With RPBE, we obtain for a single W adatom on a 1-ML pseudomorphic Pt overlayer on Ru(0001) (remark: the same calculation in r2SCAN+rVV10 missed its lab check on metal adatoms; the added element's arrangement is assumed) an adatom adsorption energy E$_{ads}$ (gas-phase atom as zero, negative if bound) of -4.013 eV.
With GGA-PBEsol, we obtain for a single Cu adatom on a 1-ML pseudomorphic Ru overlayer on Mo(110) (remark: the same calculation in r2SCAN+rVV10 missed its lab check on metal adatoms; the added element's arrangement is assumed) an adatom adsorption energy E$_{ads}$ (gas-phase atom as zero, negative if bound) of -3.644 eV.
With r2SCAN+rVV10, we obtain for a single Ru adatom on the W_0.75Zn_0.25 top layer of W(110) (remark: this method missed its lab check on metal adatoms; the added element's arrangement is assumed) an adatom adsorption energy E$_{ads}$ (gas-phase atom as zero, negative if bound) of -6.503 eV.
Calculations on a single Mo adatom on Cu(111) with Ru in a quarter of its top layer with GGA-PBEsol (remark: the same calculation in r2SCAN+rVV10 missed its lab check on metal adatoms; the adatom is metastable, as it's lower once it enters or rearranges the surface; the added element's arrangement is assumed) yield an adatom adsorption energy E$_{ads}$ (gas-phase atom as zero, negative if bound) of -4.677 eV.
With RPBE, we obtain for a single Mo atom adsorbed on a pseudomorphic Cu bilayer on Rh(111) (remark: the same calculation in r2SCAN+rVV10 missed its lab check on metal adatoms; the adatom is metastable, as it's lower once it enters or rearranges the surface; the program warned about an electronic state; functionals disagree on its spin; the added element's arrangement is assumed) an adatom adsorption energy E$_{ads}$ (gas-phase atom as zero, negative if bound) of -1.976 eV.
Calculations on a single Ru adatom on the Co_0.75Au_0.25 top layer of Co(0001) with RPBE (remark: the same calculation in r2SCAN+rVV10 missed its lab check on metal adatoms; the added element's arrangement is assumed) yield an adatom adsorption energy E$_{ads}$ (gas-phase atom as zero, negative if bound) of -4.395 eV.
Calculations on an isolated Ru adatom on Ta(110) under 3% biaxial tensile strain with GGA-PBEsol (remark: the same calculation in r2SCAN+rVV10 missed its lab check on metal adatoms) yield an adatom adsorption energy E$_{ads}$ (gas-phase atom as zero, negative if bound) of -7.759 eV.
With GGA-PBEsol, we obtain for Ru_1 on Ag(111) (remark: the same calculation in r2SCAN+rVV10 missed its lab check on metal adatoms) an adatom adsorption energy E$_{ads}$ (gas-phase atom as zero, negative if bound) of -3.047 eV.